DFT results

| formula | symmetry | case | theory | remark | result | lab value |
|---|---|---|---|---|---|---|
| Ba3GaTiN4 (barium gallium titanium nitride) | Cmcm, orthorhombic | - | r2SCAN | the magnetic order is undecided | magnetic moment 0.08 μ_B/atom | - |
| Cu4ZnO3 (copper zinc oxide) | P1, triclinic | - | r2SCAN | - | heat of formation -0.73 eV atom⁻¹ | - |
| Be6AsP3 | P-3m1 | (11-21) surface | r2SCAN | - | E_surf 0.50 J/m2 | - |
| intermetallic HfVPt6 | Fm-3m, cubic | - | r2SCAN | - | largest local moment 1.84 μ_B; Js 0.15 T; abs(P(EF)) 51 %; energy by which FM order is favored over the best competing order 75 meV per magnetic atom | - |
| SiB2P2 | I41md, tetragonal | - | r2SCAN | - | mass per unit volume 2.84 g/cm3; E_hull (compound itself excluded from the hull) 90 meV per atom; cohesive energy Ec 5.06 eV atom⁻¹ | - |
| Ni3AuS4 (nickel gold sulfide) | R-3m, rhombohedral | - | r2SCAN | - | shear modulus G 31 GPa; modulus of elasticity 84 GPa | - |
| Mg4SnO5 (magnesium tin oxide) | Cmcm, orthorhombic | - | r2SCAN+rVV10 | - | mass per unit volume 3.95 g/cm3; E_hull (compound itself excluded from the hull) 153 meV per atom; cohesive energy Ec 5.06 eV atom⁻¹ | - |
| Sc4As2S3 | R-3m | - | r2SCAN+rVV10 | - | mass per unit volume 3.70 g/cm3; E_hull (compound itself excluded from the hull) 109 meV per atom; cohesive energy Ec 5.42 eV atom⁻¹ | - |
| manganese(II) orthogermanate | P-42m, tetragonal | - | r2SCAN | - | computed Eg 1.61 eV | - |
| Hf4S5 (hafnium sulfide) | I4/mmm, tetragonal | - | r2SCAN+rVV10 | - | mass per unit volume 8.84 g/cm3; E_hull (compound itself excluded from the hull) 331 meV per atom; cohesive energy Ec 6.12 eV atom⁻¹; DOS(EF) 0.47 per eV per atom | - |
| SO | I4 | - | r2SCAN+rVV10 | - | volume 19.7 Å³/atom | - |
| intermetallic Nb2VMn6 | P1, triclinic | (110) face | r2SCAN | - | E_surf 2.13 J/m2 | - |
| post-aragonite CaCO3 | Pmmn | - | r2SCAN | - | computed direct band gap 5.11 eV | - |
| chromium monoarsenide | P63/mmc, hexagonal | - | r2SCAN+rVV10 | - | magnetic moment 0.00 μ_B/atom | CrAs (zincblende, F-43m): saturation moment per atom = 1.5 μB (film, 300 K, epitaxial on GaAs(001), field in plane, SQUID magnetometry) |
| Bi2ZnZrO6 (bismuth zinc zirconium oxide) | P21/c, monoclinic | - | r2SCAN+rVV10 | - | heat of formation -2.08 eV atom⁻¹ | - |
| MnCr2VTe6 (manganese chromium vanadium telluride) | P-31c, trigonal | - | r2SCAN | - | volume 26.0 Å³/atom | - |